RPBE + transition-state theory with r2SCAN vibrations predicts that surface V_Ti on TiSi(001) (FeB prototype, Si/Ti termination) (ideal cut, lowest-energy termination) (remark: the same calculation in r2SCAN missed its lab check on pure metals' adatoms; uses lower magnetic states in which it wasn't relaxed; this ideal face wouldn't be stable in equilibrium) has a log10[Dd (cm²/s)] along [010] at T = 300 °C of -16.0, a log10 of the surface diffusion coefficient for mass transport times layer thickness, δD_s in cm³/s, at 100 °C along [010] for the stoichiometric crystal of -41.3, a log10 of the surface diffusion coefficient for mass transport times layer thickness, δD_s in cm³/s, at 300 °C along [010] for the stoichiometric crystal of -29.9 and a log10 of the surface diffusion coefficient for mass transport times layer thickness, δD_s in cm³/s, at 400 °C along [010] for the stoichiometric crystal of -26.8.

r2SCAN + transition-state theory with r2SCAN vibrations predicts that a silicon vacancy defect (Vac_Si) in Si3 W5 [I4/mcm] (remark: this method missed its lab check on diffusion in compounds) has a log10 Dd ∥ c (defect diffusivity in cm²/s, T = 300 °C) of -13.1.

r2SCAN + transition-state theory with r2SCAN vibrations predicts that a native aluminum interstitial (Alᵢ) in Al3 Cu2 [P3̄m1] (remark: this method missed its lab check on diffusion in compounds) has a log10 Dd ∥ c (defect diffusivity in cm²/s, T = 300 °C) of -8.0.

PBEsol + transition-state theory with r2SCAN vibrations predicts that the Al vacancy on Al/Nb-terminated D022 Al3Nb(112) (ideal cut) (remark: the same calculation in r2SCAN missed its lab check on pure metals' adatoms; its lowest form is Nb vacancy plus Nb on Al's site) has a lg D_defect (D in cm²/s, 300 °C, ⊥ [111̄]) of -13.2, a log₁₀ δD (surface mass transport, cm³/s, 100 °C, across [111̄], stoichiometric) of -46.2, a log₁₀ δD (surface mass transport, cm³/s, 300 °C, across [111̄], stoichiometric) of -33.2 and a log₁₀ δD (surface mass transport, cm³/s, 400 °C, across [111̄], stoichiometric) of -29.6.

RPBE + transition-state theory with r2SCAN vibrations predicts that paired Hf and Si vacancies in Hf1 Si2 [Cmcm] (remark: the same calculation in r2SCAN missed its lab check on diffusion in compounds; a lower path may exist) has a log10 Dd ∥ c (defect diffusivity in cm²/s, T = 300 °C) of -19.5.

PBEsol + transition-state theory with r2SCAN vibrations predicts that a titanium vacancy defect (Vac_Ti) in Al3 Ti1 [I4/mmm] (D022 structure) (remark: the same calculation in r2SCAN missed its lab check on diffusion in compounds) has a lg D of the defect itself, ⊥ c, 300 °C, D in cm² s⁻¹ of -24.7.

r2SCAN + transition-state theory with r2SCAN vibrations gives Al_Zr-V_Zr pair in Al3 Zr1 [Pm3̄m] (remark: this method missed its lab check on diffusion in compounds) a log10(D_defect / cm² s⁻¹) at 300 °C of -31.7.

RPBE + transition-state theory with r2SCAN vibrations gives the Al adatom on Al-terminated fluorite AuAl2(111) (ideal cut, lowest-energy termination) (remark: the same calculation in r2SCAN missed its lab check on pure metals' adatoms; this ideal face wouldn't be stable in equilibrium) a log10 D_defect (cm²/s) at 300 °C of -7.6.

RPBE + transition-state theory with r2SCAN vibrations gives the Al₃Hf(101) surface Al vacancy (D022, Al-terminated) (ideal cut, lowest-energy termination) (remark: the same calculation in r2SCAN missed its lab check on pure metals' adatoms) a lg D_defect (D in cm²/s, 300 °C, ⊥ [010]) of -7.7, a log₁₀ δD (surface mass transport, cm³/s, 100 °C, across [010], stoichiometric) of -20.8, a log₁₀ δD (surface mass transport, cm³/s, 300 °C, across [010], stoichiometric) of -16.8 and a log₁₀ δD (surface mass transport, cm³/s, 400 °C, across [010], stoichiometric) of -15.7.

PBEsol + transition-state theory with r2SCAN vibrations predicts that the Al(110) surface vacancy (fcc) (ideal cut) (remark: the same calculation in r2SCAN missed its lab check on pure metals' adatoms; this ideal face wouldn't be stable in equilibrium) has a log10[Dd (cm²/s)] along [1̄10] at T = 300 °C of -6.4.

PBEsol + transition-state theory with r2SCAN vibrations predicts that Au on Al's site paired with one Al vacancy in AuAl [P21/m] (cell with β = 92°) (remark: the same calculation in r2SCAN missed its lab check on diffusion in compounds; a lower path may exist) has a decadic logarithm of the defect diffusivity in cm²/s at 300 °C, across (100) of -10.0.

r2SCAN + transition-state theory with r2SCAN vibrations predicts that a native aluminum interstitial (Alᵢ) in Al6 Re1 [Cmcm] (remark: this method missed its lab check on diffusion in compounds) has a log10 Dd ∥ b (defect diffusivity in cm²/s, T = 300 °C) of -8.3.

RPBE + transition-state theory with r2SCAN vibrations gives a native copper interstitial (Cuᵢ) in Al2 Cu1 [I4/mcm] (remark: the same calculation in r2SCAN missed its lab check on diffusion in compounds) a log10 Dd ∥ c (defect diffusivity in cm²/s, T = 300 °C) of -6.4.

PBEsol + transition-state theory with r2SCAN vibrations predicts that the Cu vacancy on fcc Cu(100) (ideal cut) (remark: the same calculation in r2SCAN missed its lab check on pure metals' adatoms) has a log10 D_defect (cm²/s) at 300 °C of -6.2, a log10 of the surface mass-transfer diffusivity δD in cm³/s at 100 °C of -24.8, a log10 of the surface mass-transfer diffusivity δD in cm³/s at 300 °C of -19.5 and a log10 of the surface mass-transfer diffusivity δD in cm³/s at 400 °C of -18.0.

RPBE + transition-state theory with r2SCAN vibrations gives an Ir adatom on the (311) surface of fcc Ir (ideal cut) (remark: the same calculation in r2SCAN missed its lab check) a log10[Dd (cm²/s)] along [01̄1] at T = 300 °C of -10.6, a log10(δD_s / cm³ s⁻¹) at 100 °C along [01̄1] of -29.0, a log10(δD_s / cm³ s⁻¹) at 300 °C along [01̄1] of -22.5 and a log10(δD_s / cm³ s⁻¹) at 400 °C along [01̄1] of -20.7.

r2SCAN + transition-state theory with r2SCAN vibrations gives paired Y and Si vacancies in Si1 Y1 [Cmcm] (remark: this method missed its lab check on diffusion in compounds; a lower path may exist; uses lower magnetic states in which it wasn't relaxed) a log10 Dd ∥ b (defect diffusivity in cm²/s, T = 300 °C) of -17.1.

r2SCAN + transition-state theory with r2SCAN vibrations predicts that surface V_Si on CaSi(001) (CrB prototype, Ca/Si termination) (ideal cut) (remark: this method missed its lab check on pure metals' adatoms; may not be converged with the cell's size; uses lower magnetic states in which it wasn't relaxed; this ideal face wouldn't be stable in equilibrium) has a log10[Dd (cm²/s)] along [100] at T = 300 °C of -16.7.

PBEsol + transition-state theory with r2SCAN vibrations gives a native scandium interstitial (Scᵢ) in Sc1 Si1 [Cmcm] (remark: the same calculation in r2SCAN missed its lab check on diffusion in compounds) a log10 Dd ∥ b (defect diffusivity in cm²/s, T = 300 °C) of -15.8.

r2SCAN + transition-state theory with r2SCAN vibrations gives a native cobalt interstitial (Coᵢ) in Co1 Si2 [Fm3̄m] (remark: this method missed its lab check on diffusion in compounds; the vibrations may not be converged with the k-points) a log10(D_defect / cm² s⁻¹) at 300 °C of -25.0.

PBEsol + transition-state theory with r2SCAN vibrations predicts that Al on Os's site paired with one Os vacancy in Os2Al3 [I4/mmm] (remark: the same calculation in r2SCAN missed its lab check on diffusion in compounds; a lower path may exist; uses lower magnetic states in which it wasn't relaxed) has a log10 Dd ∥ c (defect diffusivity in cm²/s, T = 300 °C) of -27.7.

RPBE + transition-state theory with r2SCAN vibrations gives the Mo vacancy on Mo/Si-terminated A15 Mo3Si(100) (ideal cut, lowest-energy termination) (remark: the same calculation in r2SCAN missed its lab check on pure metals' adatoms) a common logarithm of the diffusion constant of an individual defect in cm² s⁻¹ at 300 °C along the slower of two perpendicular surface axes of -25.8, a common logarithm of the thickness–diffusivity product δD (cm³/s) for surface mass transport at 100 °C, stoichiometric crystal, slower of two perpendicular surface directions of -56.0, a common logarithm of the thickness–diffusivity product δD (cm³/s) for surface mass transport at 300 °C, stoichiometric crystal, slower of two perpendicular surface directions of -39.4 and a common logarithm of the thickness–diffusivity product δD (cm³/s) for surface mass transport at 400 °C, stoichiometric crystal, slower of two perpendicular surface directions of -34.8.

RPBE + transition-state theory with r2SCAN vibrations gives the aluminum vacancy on the aluminum/copper-terminated (100) face of CuAl in the C2/m structure (ideal cut, lowest-energy termination, cell with β = 125°) (remark: the same calculation in r2SCAN missed its lab check on pure metals' adatoms; its lowest form is Al vacancy plus Cu vacancy plus Cu adatom; this ideal face wouldn't be stable in equilibrium) a log10[Dd (cm²/s)] along [01̄0] at T = 300 °C of -7.9, a log10 of the surface diffusion coefficient for mass transport times layer thickness, δD_s in cm³/s, at 100 °C along [01̄0] for the stoichiometric crystal of -27.0, a log10 of the surface diffusion coefficient for mass transport times layer thickness, δD_s in cm³/s, at 300 °C along [01̄0] for the stoichiometric crystal of -20.8 and a log10 of the surface diffusion coefficient for mass transport times layer thickness, δD_s in cm³/s, at 400 °C along [01̄0] for the stoichiometric crystal of -19.1.

RPBE + transition-state theory with r2SCAN vibrations gives the Lu adatom on Al/Lu-terminated C15 Al2Lu(110) (ideal cut, lowest-energy termination) (remark: the same calculation in r2SCAN missed its lab check on pure metals' adatoms; its lowest form is Lu on Al's site plus Al adatom; a lower path may exist; this ideal face wouldn't be stable in equilibrium) a lg D_defect (D in cm²/s, 300 °C, ⊥ [1̄10]) of -19.2, a log₁₀ δD (surface mass transport, cm³/s, 100 °C, across [1̄10], stoichiometric) of -41.1, a log₁₀ δD (surface mass transport, cm³/s, 300 °C, across [1̄10], stoichiometric) of -29.8 and a log₁₀ δD (surface mass transport, cm³/s, 400 °C, across [1̄10], stoichiometric) of -26.7.

RPBE + transition-state theory with r2SCAN vibrations gives an extra Si atom adsorbed on the terminating Si layer of MnP-type PdSi(100) (ideal cut) (remark: the same calculation in r2SCAN missed its lab check on pure metals' adatoms; a lower path may exist; another, rearranged cut of this plane is lower; this ideal face wouldn't be stable in equilibrium) a lg D_defect (D in cm²/s, 300 °C, ⊥ [010]) of -6.7.

PBEsol + transition-state theory with r2SCAN vibrations predicts that the Ru adatom on Ru/Si-terminated CsCl-type RuSi(211) (ideal cut) (remark: the same calculation in r2SCAN missed its lab check on pure metals' adatoms; its lowest form is Ru on Si's site plus Si adatom; uses lower magnetic states in which it wasn't relaxed; this ideal face wouldn't be stable in equilibrium) has a log10[Dd (cm²/s)] along [011̄] at T = 300 °C of -17.9, a log10 of the surface diffusion coefficient for mass transport times layer thickness, δD_s in cm³/s, at 100 °C along [011̄] for the stoichiometric crystal of -61.9, a log10 of the surface diffusion coefficient for mass transport times layer thickness, δD_s in cm³/s, at 300 °C along [011̄] for the stoichiometric crystal of -43.6 and a log10 of the surface diffusion coefficient for mass transport times layer thickness, δD_s in cm³/s, at 400 °C along [011̄] for the stoichiometric crystal of -38.5.

PBEsol + transition-state theory with r2SCAN vibrations predicts that the Ca adatom on Ca-terminated C15 Al2Ca(311) (ideal cut, lowest-energy termination) (remark: the same calculation in r2SCAN missed its lab check on pure metals' adatoms; this ideal face wouldn't be stable in equilibrium) has a log10[Dd (cm²/s)] along [01̄1] at T = 300 °C of -9.8.

PBEsol + transition-state theory with r2SCAN vibrations gives an aluminum vacancy defect (Vac_Al) in Al3 Ni5 [Cmmm] (with the a axis shorter than b) (remark: the same calculation in r2SCAN missed its lab check on diffusion in compounds; a lower path may exist) a base-10 logarithm of the a-axis defect diffusivity in cm²/s at 300 °C of -22.0.

RPBE + transition-state theory with r2SCAN vibrations gives the vacancy left by removing one Si atom from the Si-terminated (021) surface of C49 TiSi₂ (ideal cut) (remark: the same calculation in r2SCAN missed its lab check on pure metals' adatoms; another, rearranged cut of this plane is lower; this ideal face wouldn't be stable in equilibrium) a log10[Dd (cm²/s)] along [100] at T = 300 °C of -11.1, a log10 of the surface diffusion coefficient for mass transport times layer thickness, δD_s in cm³/s, at 100 °C along [100] for the stoichiometric crystal of -29.2, a log10 of the surface diffusion coefficient for mass transport times layer thickness, δD_s in cm³/s, at 300 °C along [100] for the stoichiometric crystal of -22.3 and a log10 of the surface diffusion coefficient for mass transport times layer thickness, δD_s in cm³/s, at 400 °C along [100] for the stoichiometric crystal of -20.4.

RPBE + transition-state theory with r2SCAN vibrations gives an adsorbed Ru atom on Al-terminated Ru₂Al₃(001) (Os₂Al₃ type) (ideal cut, lowest-energy termination) (remark: the same calculation in r2SCAN missed its lab check on pure metals' adatoms; uses lower magnetic states in which it wasn't relaxed) a log10 D_defect (cm²/s) at 300 °C of -14.5, a decimal logarithm of the thickness-weighted surface mass diffusivity δD in cm³/s at 100 °C in the stoichiometric crystal of -52.2, a decimal logarithm of the thickness-weighted surface mass diffusivity δD in cm³/s at 300 °C in the stoichiometric crystal of -37.3 and a decimal logarithm of the thickness-weighted surface mass diffusivity δD in cm³/s at 400 °C in the stoichiometric crystal of -33.2.

PBEsol + transition-state theory with r2SCAN vibrations predicts that a native aluminum interstitial (Alᵢ) in Al1 Pd1 [P2₁3] (remark: the same calculation in r2SCAN missed its lab check on diffusion in compounds; its lowest form is Al on Pd's site plus Pd interstitial; the barrier is too low for transition-state theory) has a log10(D_defect / cm² s⁻¹) at 300 °C of -4.4.

PBEsol + transition-state theory with r2SCAN vibrations gives the Ni vacancy on Al/Ni-terminated D513 Ni2Al3(01-11) (ideal cut, lowest-energy termination) (remark: the same calculation in r2SCAN missed its lab check on pure metals' adatoms; this ideal face wouldn't be stable in equilibrium) a log10[Dd (cm²/s)] along [100] at T = 300 °C of -18.5.

RPBE + transition-state theory with r2SCAN vibrations predicts that Sc on Al's site paired with one Al vacancy in Al2Sc [Fd-3m] (remark: the same calculation in r2SCAN missed its lab check on diffusion in compounds) has a log10(D_defect / cm² s⁻¹) at 300 °C of -10.5.